Simulation summary

1. Al5Co4W in P4/mmm, tetragonal: DFT (PBEsol) volume per atom 12 Å³ per atom
2. Ni3Ag5 in Amm2, orthorhombic: PET-OMat-S (machine-learned potential) volume per atom 15 Å³ per atom
3. C2H4O2SSe in Pc, monoclinic, at 3 GPa: HSE06+D3(BJ) softest optical mode frequency at q = 0 (negative if unstable) 41.29 1/cm
4. HoSb2O4Cl in P4/mmm: DFT (PBEsol) volume per atom 15 Å³ per atom
5. Pb3SeTe2 in I4/mmm, tetragonal: DFT (PBEsol) median optical transition energy 1.975 eV
6. Ni2Ru3Ba in P6/mmm, hexagonal: r2SCAN meta-GGA volume per atom 17 Å³ per atom
7. FeCl2F6 in R-3, rhombohedral, at 4.5 GPa: r2SCAN+D3(BJ) DOS within ~0.2 eV of EF 0.561 states/eV per atom, spin polarization around the Fermi energy 99.98 %, maximum site-projected spin moment 2.444 μB
8. AgAlPbS4 in C2: DFT (PBEsol) formation energy per atom -0.4 eV/atom
9. Ni5Pt2Fe2Mn in P4mm, tetragonal: DFT (PBEsol) DOS within ~0.2 eV of EF 1.292 states/eV per atom, spin polarization around the Fermi energy -36.76 %, maximum site-projected spin moment 3.210 μB
10. FeZr2N in P63/mmc, hexagonal: DFT-LDA net magnetic moment μ 0.1 μB per atom
11. MgCoMn2 in F-43m, cubic: r2SCAN meta-GGA (remark: not the ground state) formation energy per atom 0.1 eV/atom
12. PbGe3SSe3 in Cm, monoclinic, -2.25% uniaxial strain along [010], other dimensions held: HSE06 hybrid DFT theoretical Eg 0.6 eV
13. ordered MgS0.5Se0.5 in I41/amd, tetragonal: DFT-LDA (remark: doubtful: it includes the strain energy of another functional's geometry) formation energy per atom -1.4 eV/atom
14. TiNbC in P-3m1, P-3m1 order with 25% unlike pairs: r2SCAN+rVV10 DOS within ~0.4 eV of EF 0.702 states/eV per atom
15. Ga2Co2Ir2MnHf in P-4m2, tetragonal: r2SCAN meta-GGA net magnetic moment μ 0.6 μB per atom
16. K3TeO3F3 in R3, rhombohedral, +1.5% biaxial strain in the (0001) plane: HSE06 hybrid DFT theoretical lowest direct bandgap 4.703 eV, E(ε) − E(0) 1.295 meV/atom, average of the two in-plane principal stresses (tension taken as positive) 0.958 GPa
17. FeCaOTe in P21/m, monoclinic, -2% biaxial strain in the (001) plane: r2SCAN meta-GGA volume per atom 20 Å³ per atom
18. CuPN2 in I-42d, +2.4% biaxial strain in the (001) plane: r2SCAN meta-GGA median optical transition energy 8.324 eV, E(ε) − E(0) 8.718 meV/atom, average of the two in-plane principal stresses (tension taken as positive) 6.203 GPa
19. K2TaAlO6 in P4/mmm, P4/mmm order with 33% unlike pairs: r2SCAN meta-GGA volumetric mass density 5.275 g/cm^3, average nearest-neighbour interatomic distance 2.091 Å
20. ScPdGa in P63/mmc: r2SCAN meta-GGA DOS within ~0.2 eV of EF 0.414 states/eV per atom, shear modulus (VRH average) 50.84 GPa, E_VRH 133.1 GPa, energy relative to the Pnma phase 8.64 meV/atom, Voigt-Reuss-Hill Poisson ratio ν_VRH 0.309, polycrystalline P-wave velocity 5.076 km/s
21. Pt2HfSe5Te in P3m1, trigonal, -0.75% biaxial strain in the (0001) plane: rev-vdW-DF2 theoretical Eg 0.0 eV
22. NbLaP2 in R-3m, rhombohedral: DFT (PBEsol) DOS within ~0.2 eV of EF 0.385 states/eV per atom, mean Fermi speed 3.985 10⁵ m/s, shear modulus (VRH average) 66.99 GPa, E_VRH 170.0 GPa, second-order elastic constant C11 200.3 GPa, second-order elastic constant C12 63.29 GPa
23. In2AgSc in Fm-3m, cubic: r2SCAN meta-GGA (remark: without LO-TO splitting) top zone-centre optical mode 190 1/cm
24. V2AuAl in I4/mmm: vdW-DF3-opt1 volume per atom 14 Å³ per atom
25. CdPb4S2Se3 in R-3m, rhombohedral: AM05+U mh* (harmonic average over directions) 0.186 mₑ
26. Re6Fe7 in R-3m, rhombohedral: PET-OMat-S (machine-learned potential) formation energy per atom 0.0 eV/atom
27. Mo3S4Se2 in Cm, monoclinic: HSE06+D3 shortest Se nearest-neighbour distance 2.500 Å, maximum distance from Se to its first-shell neighbors 2.506 Å
28. C14H8Se2 in P21/c, monoclinic, +1% biaxial strain in the (100) plane: GW (G0W0 from r2SCAN) theoretical Eg 4.2 eV
29. CdBH5 in C2/c, monoclinic, -0.5% biaxial strain in the (001) plane: SOGGA mh* (harmonic average over directions) 0.811 mₑ, E(ε) − E(0) 0.124 meV/atom, average of the two in-plane principal stresses (tension taken as positive) -0.180 GPa
30. MgAg2SiO4 in I-4, tetragonal, at 8 GPa: r2SCAN meta-GGA volume per atom 12 Å³ per atom
31. Pd2Al in P63/mmc: DFT (PBEsol) DOS within ~0.2 eV of EF 0.281 states/eV per atom
32. Cd3BeS2Te2 in R3m, rhombohedral: MACE-MPA-0 (machine-learned potential) volume per atom 28 Å³ per atom